First-principles data

r2SCAN with HSE06 band edges predicts that the interface between VPd3 and diamond(110) (remark: this method failed its lab check) has a barrier height ΦBn of 4.08 eV and a barrier height ΦBp of 1.22 eV.
r2SCAN+rVV10 with HSE06 band edges gives cubic Cu3TaS4(110) contacted by cubic CoSi2(110) (remark: this method failed a lab check: a barrier's change between two metals on one substrate) a barrier height ΦBn of 1.42 eV and a barrier height ΦBp of 1.43 eV.
r2SCAN+rVV10 with HSE06 band edges gives In(101) on Y2Si2O7(110) (thortveitite structure) a barrier height ΦBn of 2.31 eV.
r2SCAN+rVV10 with HSE06 band edges predicts that orthorhombic Zn2SnO4(001) [spinel (100)] contacted by CsCl-type ThTe(100) (remark: this method failed a lab check: a barrier's change between two metals on one substrate) has a barrier height ΦBn of -0.21 eV and a barrier height ΦBp of 3.02 eV.
r2SCAN+rVV10 with HSE06 band edges predicts that tetragonal Zr3GeO8(101) contacted by tetragonal TiAl3(101) (remark: this method failed a lab check: a barrier's change between two metals on one substrate) has a barrier height ΦBn of 1.09 eV and a barrier height ΦBp of 4.62 eV.
r2SCAN+rVV10 with HSE06 band edges predicts that VSe2/ML InSe (remark: this method failed a lab check: a barrier's change between two contacts, against spectra) has a barrier height ΦBn of 1.054 eV and a barrier height ΦBp of 1.358 eV.
r2SCAN+rVV10 with HSE06 band edges predicts that rhombohedral MgB9N(0001) contacted by hexagonal TaSi2(0001) (remark: this method failed a lab check: a barrier's change between two metals on one substrate) has a barrier height ΦBn of 1.26 eV and a barrier height ΦBp of 1.09 eV.
r2SCAN+rVV10 with HSE06 band edges gives trigonal SrGeTeO6(11-22) contacted by bcc Mo(111) (remark: this method failed a lab check: a barrier's change between two metals on one substrate) a barrier height ΦBn of 0.84 eV and a barrier height ΦBp of 4.41 eV.
r2SCAN with HSE06 band edges gives the interface between TiPt8 and ZnO(10-10) (remark: this method failed its lab check) a barrier height ΦBn of -0.16 eV and a barrier height ΦBp of 2.66 eV.
HSE06 gives Sc substituting for Ni at the NiSi2(001)/Si(001) interface (1.69×10¹⁴ per cm²) (remark: another sort of site lies lower; the Fermi level reaches a band edge; a lone dopant may differ; an idealized interface; the same calculation in r2SCAN failed its lab check) a barrier height for electrons (ΦB,n) of 0.01 eV and a p-type Schottky barrier height of 1.14 eV.
r2SCAN+rVV10 with HSE06 band edges predicts that orthorhombic Ca2Si(001) contacted by orthorhombic ZrSi(001) (remark: this method failed a lab check: a barrier's change between two metals on one substrate) has a barrier height ΦBn of 0.43 eV and a barrier height ΦBp of 0.24 eV.
r2SCAN with HSE06 band edges predicts that the interface between Tb and Cd2SeTe(110) (remark: this method failed a lab check: a barrier's change between two contacts on one III–V crystal; this method failed a lab check: a barrier's change between two nitrides or other such compounds on Si or Ge; 4f levels left out) has a barrier height ΦBn of -0.42 eV and a barrier height ΦBp of 1.51 eV.
r2SCAN with hybrid band edges gives the ML MoSe2–amorphous Zr0.1Sn0.9O2 interface (remark: a learned potential made the glass; this method failed its lab check) a ΔEc (Zr0.1Sn0.9O2 relative to MoSe2) of -1.547 eV and a ΔEv (barrier for holes) of 3.233 eV.
r2SCAN+rVV10 with HSE06 band edges gives tetragonal ZnSnP2(101) contacted by hexagonal Hf(0001) (remark: this method failed a lab check: a barrier's change between two metals on one substrate) a barrier height ΦBn of 1.00 eV and a barrier height ΦBp of 0.71 eV.
r2SCAN+rVV10 with HSE06 band edges predicts that monolayer SnS2 on 1T-TaS2 (remark: this method failed a lab check: a barrier's change between two contacts, against spectra) has a barrier height ΦBn of 0.343 eV and a barrier height ΦBp of 2.121 eV.
r2SCAN+rVV10 with HSE06 band edges predicts that hexagonal BaNiO3(10-10) contacted by tetragonal TiSb2(112) (remark: this method failed a lab check: a barrier's change between two metals on one substrate) has a barrier height ΦBn of 0.79 eV and a barrier height ΦBp of 2.40 eV.
r2SCAN+rVV10 with HSE06 band edges predicts that Cmcm YGe(111) on P63/mmc InSe(0001) (remark: this method failed a lab check: a barrier's change between two metals on one substrate) has a barrier height ΦBn of -0.31 eV and a barrier height ΦBp of 1.43 eV.
r2SCAN+rVV10 with HSE06 band edges gives rhombohedral RbLaS2(0001) contacted by trigonal Ti2O(0001) (remark: this method failed a lab check: a barrier's change between two metals on one substrate) a barrier height ΦBn of 3.07 eV and a barrier height ΦBp of 0.35 eV.
r2SCAN with HSE06 band edges gives the interface between PdCu3 and InAlAs2(001) (remark: this method failed its lab check) a barrier height ΦBn of 0.74 eV and a barrier height ΦBp of 0.62 eV.
r2SCAN+rVV10 with HSE06 band edges predicts that scheelite-type ZrGeO4(001) contacted by cubic TiN(100) (remark: this method failed a lab check: a barrier's change between two metals on one substrate) has a barrier height ΦBn of 0.84 eV and a barrier height ΦBp of 4.98 eV.
r2SCAN with HSE06 band edges gives NbRh on 6H-SiC(000-1) (remark: this method failed its lab check) a barrier height ΦBn of 1.02 eV and a barrier height ΦBp of 1.89 eV.
r2SCAN with HSE06 band edges gives Rh2P on Si(111) (remark: this method failed its lab check) a barrier height ΦBn of 0.48 eV and a barrier height ΦBp of 0.64 eV.
r2SCAN+rVV10 with HSE06 band edges gives trigonal BaMg2Bi2(0001) contacted by hexagonal Ti(0001) (remark: this method failed a lab check: a barrier's change between two metals on one substrate) a barrier height ΦBn of 0.16 eV.
r2SCAN+rVV10 with HSE06 band edges gives rhombohedral Ba2PCl(0001) contacted by C49 ZrSi2(021) (remark: this method failed a lab check: a barrier's change between two metals on one substrate) a barrier height ΦBn of 1.30 eV and a barrier height ΦBp of 0.51 eV.
r2SCAN+rVV10 with HSE06 band edges gives P42/mnm MoO2(001) on Fm-3m KI(100) (remark: this method failed a lab check: a barrier's change between two metals on one substrate) a barrier height ΦBn of 2.26 eV and a barrier height ΦBp of 2.46 eV.
r2SCAN+rVV10 with HSE06 band edges predicts that Ti(11-20)/ML GeSe (remark: the sheet didn't stay whole; this method failed a lab check: a barrier's change between two contacts, against spectra) has a barrier height ΦBn of 1.146 eV and a barrier height ΦBp of 0.724 eV.
r2SCAN+rVV10 with HSE06 band edges predicts that P4/mmm MnAl(001) on Pa-3 RuTe2(100) (remark: this method failed a lab check: a barrier's change between two metals on one substrate) has a barrier height ΦBn of -0.40 eV and a barrier height ΦBp of 1.10 eV.
r2SCAN+rVV10 with HSE06 band edges gives β-BaCu4S3(010) contacted by hexagonal Tc(10-11) (remark: this method failed a lab check: a barrier's change between two metals on one substrate) a barrier height ΦBn of 0.12 eV and a barrier height ΦBp of 0.75 eV.
r2SCAN with HSE06 band edges gives the interface between Li and AlP(001) (remark: this method failed a lab check: a barrier's change between two contacts on one III–V crystal; this method failed a lab check: a barrier's change between two nitrides or other such compounds on Si or Ge) a barrier height ΦBn of 0.00 eV and a barrier height ΦBp of 2.25 eV.
r2SCAN+rVV10 with HSE06 band edges predicts that wurtz-stannite Cu2HgSiS4(010) contacted by hexagonal Ti2AlC(0001) (remark: this method failed a lab check: a barrier's change between two metals on one substrate) has a barrier height ΦBn of 0.59 eV and a barrier height ΦBp of 1.05 eV.
r2SCAN+rVV10 with HSE06 band edges gives Fd-3m Ti2C(110) on P21/m TiS3(001) (remark: this method failed a lab check: a barrier's change between two metals on one substrate) a barrier height ΦBn of -0.02 eV and a barrier height ΦBp of 1.11 eV.
r2SCAN with HSE06 band edges gives the interface between ReO3 and Si(001) (remark: this method failed its lab check) a barrier height ΦBn of 0.35 eV and a barrier height ΦBp of 0.77 eV.